We ran SCAN+rVV10 on Na2Bi2O2SSe (space group Cmm2) (Cmm2 order) (remark: doubtful: it includes the strain energy of another functional's geometry) and found that its relative energy E$_{rel}$ (reference: P4mm ordering) is 1.463 meV/atom. We ran r2SCAN meta-GGA on hexagonal W$_2$AlC (space group P6$_3$/mmc) (+2.25% shear strain between [11-20] and [0001]) and found that its average nearest-neighbor distance ⟨d$_{NN}$⟩ is 2.272 angstrom, its minimum distance from Al to its nearest neighbors is 2.741 angstrom and its longest Al–X distance (X = first-shell neighbor) is 2.983 angstrom. When Ti3C2As (space group P63/mmc) (-3% biaxial strain in the (10-10) plane) is calculated with DFT (PBEsol), the electronic density of states near the Fermi level (within about 0.4 eV) is 0.377 states/eV per atom, the energy difference ΔE with respect to the unstrained lattice is 22.16 meV/atom and the mean in-plane stress σ$_∥$ (positive = tensile) is -10.78 GPa. We ran HSE06+D3 on trigonal S (space group P3$_2$21) (+1.5% uniaxial strain along [0001], other dimensions held) and found that its average nearest-neighbor distance ⟨d$_{NN}$⟩ is 2.048 angstrom, its minimum distance from S to its nearest neighbors is 2.047 angstrom and its longest S–X distance (X = first-shell neighbor) is 2.051 angstrom.